Calculated properties

Within TASK, an O vacancy with added Cl near the interface of monoclinic HfO2(001) on amorphous SiO2 (0.7 Å into the monoclinic HfO2 from interface 1) (remark: one site in one model; the same calculation in HSE06 missed its lab check) is found to have a defect level (0/-1) measured from the valence band edge of monoclinic HfO$_2$ of 5.15 eV.

Within RPBE, an aluminum adatom on nickel (100) (remark: the same calculation in r2SCAN+rVV10 missed its lab check on metal adatoms) is found to have a ΔE$_{ads}$ from the free atom (negative = exothermic) of -3.866 eV.